amorphous In-Zn-O with In:Zn = 5:1, O atom (neighbours Zn at 1.90 Å (which has 4 O), In at 2.05 Å (5 O), In at 2.21 Å (4 O), In at 2.38 Å (6 O); 2.36 Å from the defect) at an O vacancy (charge 0; the missing O was bonded to 3 In; nearest metals In at 1.8 Å, In at 1.9 Å, In at 2.4 Å, Zn at 3.0 Å and In at 3.8 Å) by LAK ΔSCF on r2SCAN geometries (remark: not checked against measurements; a learned potential made the glass) → XPS chemical shift ΔEb of the O 1s level relative to its mean in the defect-free film 0.40 eV